Computed values

We ran r²SCAN+rVV10 on BiIn₃Te₄ in Pm-3m and found that its D_calc is 7.12 g cm⁻³, its ΔE vs. competing phases is 70 meV/atom, its atomisation energy per atom is 2.86 eV/atom and its total density of states (TDOS) at EF is 0.65 per eV per atom.
When NiCu6Zn8 in P-3m1 is calculated with r2SCAN, the D_calc is 8.59 g cm⁻³, the ΔE vs. competing phases is 18 meV/atom, the atomisation energy per atom is 2.77 eV/atom and the total density of states (TDOS) at EF is 0.27 per eV per atom.